Computed values

We ran r²SCAN+rVV10 on BaGaSbS4 (P21/m) (remark: without LO-TO splitting) and found that its top zone-centre optical mode is 400 1/cm.
We ran r²SCAN with spin–orbit coupling on p-type carriers in Ag2HgGeTe3Se (Cm) (remark: The undoped crystal's own electrons and holes change the coefficient by 10 μV/K or more up to 10¹⁸ per cm³ at 300 K, up to 10¹⁹ at 600 K and up to 10²⁰ at 900 K, and the second set's often at heavier doping and lower temperature too. Those values, of which some even have their sign reversed, hang on the gap, and on giving electrons and holes the same relaxation time. r2SCAN usually makes a gap too narrow. HSE06 gives these bands a gap of 0.38 eV) and found that its peak thermoelectric power factor per relaxation time at room temperature is 7.5 ×10¹⁰ W/(m K² s), its peak thermoelectric power factor per relaxation time at 600 K is 25 ×10¹⁰ W/(m K² s) and its peak thermoelectric power factor per relaxation time at 900 K is 42 ×10¹⁰ W/(m K² s).
We ran r2SCAN meta-GGA on Ag2HgGeO4 (Fmm2) and found that its mean atomic volume is 15 A^3/atom.
When K2NaRuF6 (potassium sodium ruthenium fluoride) (P21/c) is calculated with r2SCAN meta-GGA, the rms displacement of K along the a axis at 298 K is 0.161 angstrom, the square root of the b-axis mean-square displacement of K at 298 K is 0.162 angstrom, the u_rms of K along c at 298 K is 0.148 angstrom, the rms displacement of Na along the a axis at 298 K is 0.105 angstrom, the square root of the b-axis mean-square displacement of Na at 298 K is 0.104 angstrom and the u_rms of Na along c at 298 K is 0.106 angstrom.